Computed values

Calculations on SnO2 [No. 136] (rutile-type structure, uniaxial tension along [100], other stresses relaxed) with r2SCAN (remark: past the first instability in r2SCAN) yield a smallest tin–oxygen separation at maximum stress between atoms that were neighbours at zero strain of 2.05 Å and a largest separation of initially neighbouring tin and oxygen atoms at the highest stress reached of 2.37 Å.